DFT results

When FeCoNi in P3m1 (+1.2% shear strain between [0001] and [1-100]) is calculated with GGA-PBE, the mean distance to the nearest neighbour is 2.498 Å, the shortest distance from Ni to its first shell of neighbours is 2.498 Å and the longest distance from Ni to its first shell of neighbours is 2.523 Å.
When LaAgI₄ in No. 26 (cell parameters taken from NaLaI₄) is calculated with LDA, the mean distance to the nearest neighbour is 2.882 Å and the mean distance from the Ag site to its 7 nearest neighbours is 3.200 Å.
We ran GGA-PBE on CaSrRb₂Br₆ in No. 14 (cell parameters taken from Rb₂SrPbBr₆) and found that its mean distance to the nearest neighbour is 3.102 Å and its mean distance from the Ca site to its 6 nearest neighbours is 2.975 Å.
When In3GaN4 in P3m1 (+1.5% biaxial strain in the (0001) plane, other dimensions held) is calculated with GGA-PBEsol, the mean distance to the nearest neighbour is 2.092 Å, the shortest distance from Ga to its first shell of neighbours is 1.941 Å and the longest distance from Ga to its first shell of neighbours is 2.094 Å.
We ran GGA-PBEsol on Al₂Ti in No. 65 ((001)-plane biaxial strain: +1.5%, cell clamped out of plane) and found that its mean distance to the nearest neighbour is 2.742 Å, its shortest distance from Ti to its first shell of neighbours is 2.748 Å and its longest distance from Ti to its first shell of neighbours is 3.041 Å.
When WTaN₂ in No. 187 (cell parameters taken from TaNbN₂) is calculated with GGA-PBE, the mean distance to the nearest neighbour is 2.231 Å and the mean distance from the W site to its 6 nearest neighbours is 2.226 Å.
We ran GGA-PBEsol on MoTi in No. 65 ([100], [010] shear strain component = +3.6%) and found that its mean distance to the nearest neighbour is 2.639 Å, its shortest distance from Ti to its first shell of neighbours is 2.639 Å and its longest distance from Ti to its first shell of neighbours is 3.140 Å.
We ran r²SCAN on TaNbO5 in P2/m (+0.75% shear strain between [001] and [010]) and found that its mean distance to the nearest neighbour is 1.936 Å, its shortest distance from Nb to its first shell of neighbours is 1.868 Å and its longest distance from Nb to its first shell of neighbours is 2.094 Å.
We ran GGA-PBEsol on Ba2HgCdO4 in P4/mmm (on the lattice of Ba2HgZnO4) and found that its mean distance to the nearest neighbour is 2.190 Å and its mean distance from the Cd site to its 4 nearest neighbours is 1.993 Å.
When NiPdPt₂Fe₂ in No. 8 (+3.6% strain along the [100] axis, no transverse cell relaxation) is calculated with LDA, the mean distance to the nearest neighbour is 2.597 Å, the shortest distance from Pt to its first shell of neighbours is 2.592 Å and the longest distance from Pt to its first shell of neighbours is 2.721 Å.
When Pt₄YLaGe₄ in No. 99 (cell parameters taken from LaYPt₄Si₄) is calculated with GGA-PBEsol, the mean distance to the nearest neighbour is 2.567 Å and the mean distance from the Ge site to its first shell of neighbours is 2.448 Å.
We ran GGA-PBEsol on Ti₆CN₅ in No. 10 ([010], [100] shear strain component = +2.25%) and found that its mean distance to the nearest neighbour is 2.092 Å, its shortest distance from Ti to its first shell of neighbours is 2.084 Å and its longest distance from Ti to its first shell of neighbours is 2.141 Å.
We ran GGA-PBEsol on ordered Sn₀.₂Si₀.₈C in No. 156 ((0001)-plane biaxial strain: +1.5%, cell clamped out of plane) and found that its mean distance to the nearest neighbour is 1.914 Å, its shortest distance from Sn to its first shell of neighbours is 2.066 Å and its longest distance from Sn to its first shell of neighbours is 2.199 Å.
When NaBaZrNbO6 in F-43m (on the lattice of NaSrZrNbO6) is calculated with LDA, the mean distance to the nearest neighbour is 2.145 Å and the mean distance from the Ba site to its 12 nearest neighbours is 2.838 Å.
We ran rVV10 on SiSeBr₂ in No. 12 (cell parameters taken from SiTeBr₂) and found that its mean distance to the nearest neighbour is 2.380 Å and its mean distance from the Se site to its first shell of neighbours is 2.259 Å.
We ran GGA-PBEsol on BiAgS₂ in No. 166 (+3.6% strain along the [112̄0] axis, no transverse cell relaxation) and found that its mean distance to the nearest neighbour is 2.735 Å, its shortest distance from Bi to its first shell of neighbours is 2.844 Å and its longest distance from Bi to its first shell of neighbours is 2.858 Å.
We ran GGA-PBE on LuLaO₃ in No. 156 (remark: doubtful) and found that its mean distance to the nearest neighbour is 2.279 Å and its mean distance from the Lu site to its 4 nearest neighbours is 2.186 Å.
We ran LDA on AlGaIn₆N₈ in No. 156 ((0001)-plane biaxial strain: +3%, cell clamped out of plane) and found that its mean distance to the nearest neighbour is 2.027 Å, its shortest distance from Al to its first shell of neighbours is 1.899 Å and its longest distance from Al to its first shell of neighbours is 1.954 Å.
When SnGe3Br8 in P-6m2 (-4.5% biaxial strain in the (0001) plane, other dimensions held) is calculated with rev-vdW-DF2, the mean distance to the nearest neighbour is 2.861 Å, the shortest distance from Sn to its first shell of neighbours is 2.966 Å and the longest distance from Sn to its first shell of neighbours is 2.966 Å.
We ran GGA-PBE on Y₂O₃ in No. 164 (cell parameters taken from La₂O₃) and found that its mean distance to the nearest neighbour is 2.435 Å and its mean distance from the Y site to its 7 nearest neighbours is 2.539 Å.
When PdTiGe₂ in No. 31 ([001], [100] shear strain component = +3.38%) is calculated with GGA-PBEsol, the mean distance to the nearest neighbour is 2.555 Å, the shortest distance from Ti to its first shell of neighbours is 2.599 Å and the longest distance from Ti to its first shell of neighbours is 2.694 Å.
When ordered SnS₀.₅Se₀.₅ in No. 12 (cell parameters taken from Ge₂SSe) is calculated with GGA-PBEsol, the mean distance to the nearest neighbour is 2.697 Å and the mean distance from the Sn site to its 6 nearest neighbours is 2.726 Å.
We ran GGA-PBEsol on W₅Ti₂ in No. 69 (+1.5% strain along the [001] axis, no transverse cell relaxation) and found that its mean distance to the nearest neighbour is 2.737 Å, its shortest distance from W to its first shell of neighbours is 2.735 Å and its longest distance from W to its first shell of neighbours is 2.770 Å.
We ran r²SCAN on Bi₂Ag₃Rb₃ in No. 187 (cell parameters taken from K₃Ag₃Bi₂) and found that its mean distance to the nearest neighbour is 3.078 Å and its mean distance from the Rb site to its first shell of neighbours is 3.478 Å.
We ran GGA-PBE on HgZnSeTe in R3m (+2.4% biaxial strain in the (0001) plane, other dimensions held) and found that its mean distance to the nearest neighbour is 2.619 Å, its shortest distance from Se to its first shell of neighbours is 2.487 Å and its longest distance from Se to its first shell of neighbours is 2.763 Å.
When AlSc₂N₃ in No. 12 (-4.5% strain along the [100] axis, no transverse cell relaxation) is calculated with GGA-PBEsol, the mean distance to the nearest neighbour is 2.099 Å, the shortest distance from N to its first shell of neighbours is 2.051 Å and the longest distance from N to its first shell of neighbours is 2.242 Å.
We ran GGA-PBE on Mn₂Cd₂SeTe₃ in No. 156 (+1.5% strain along the [11̄00] axis, no transverse cell relaxation) and found that its mean distance to the nearest neighbour is 2.898 Å, its shortest distance from Mn to its first shell of neighbours is 2.785 Å and its longest distance from Mn to its first shell of neighbours is 3.511 Å.
When a two-dimensional crystal of WPI (cell parameters taken from WPBr) is calculated with GGA-PBEsol, the mean distance to the nearest neighbour is 2.544 Å, the height between the outermost atoms is 3.630 Å and the mean distance from the I site to its 3 nearest neighbours is 2.754 Å.
We ran GGA-PBE on AlRu₂Ta in No. 123 ([100], [001] shear strain component = +1.8%) and found that its mean distance to the nearest neighbour is 2.655 Å, its shortest distance from Ta to its first shell of neighbours is 2.681 Å and its longest distance from Ta to its first shell of neighbours is 2.711 Å.
When ZrTi3Si4 in P21/m (+2.25% uniaxial strain along [010], other dimensions held) is calculated with r²SCAN, the mean distance to the nearest neighbour is 2.527 Å, the shortest distance from Zr to its first shell of neighbours is 2.656 Å and the longest distance from Zr to its first shell of neighbours is 2.850 Å.
We ran r²SCAN on NiLa₂O₄ in No. 69 ([001], [110] shear strain component = +4.5%) and found that its mean distance to the nearest neighbour is 2.129 Å and its shortest distance from La to its first shell of neighbours is 2.335 Å.
We ran GGA-PBE on Sn₃Ti₂O₁₀ in No. 65 ([001], [010] shear strain component = +3%) and found that its mean distance to the nearest neighbour is 2.001 Å, its shortest distance from Sn to its first shell of neighbours is 2.059 Å and its longest distance from Sn to its first shell of neighbours is 2.121 Å.